DFT results

PBE+U predicts that Na2FeC2O6 (R-3) has a ΔHf of -1.96 eV/atom.
PET-MAD-S 1.6+D3(BJ) (machine-learned potential) gives ordered W0.5Mo0.5Se2 (#187) (-1.2% isotropic strain within the (0001) plane) an average volume per atom of 20.3 Å3/atom.
GW (G0W0 from PBE) gives ScBN2 (#156) (cell parameters taken from AlBN2) a calculated smallest direct gap of 2.537 eV.
r2SCAN predicts that Ni3Cu3Sn2 (#160) (P = 4.5 GPa) has a lattice parameter a of 4.173 Å, a unit-cell edge length c of 20.54 Å, a crystal density of 9.715 g/cm3, a mean NN distance of 2.534 Å, a shortest Cu–X distance (X in the first shell) of 2.520 Å and a maximum first-shell bond length around copper of 2.980 Å.
PBE predicts that Ta3Ru5B2 (P4/mbm) (remark: doubtful: the k-mesh, or the interpolation on it, may be too coarse) has an average volume per atom of 13.4 Å3/atom.
MACE-MPA-0 (machine-learned potential) gives Mo6Cr7 (#166) (remark: without LO-TO splitting) a highest optical phonon frequency at Γ of 205 1/cm.
PBE predicts that SrAl2HfO6 (#44) (-1.5% strain applied along the [100] axis) has a total energy per atom referenced to zero strain of 2.015 meV per atom and a σ_uniaxial (tensile > 0) of -3.881 GPa.
PBE gives La2CuS4 (#139) (remark: doubtful) a density of electronic states g(E) within roughly 0.2 eV on either side of the Fermi level of 0.182 states/eV per atom.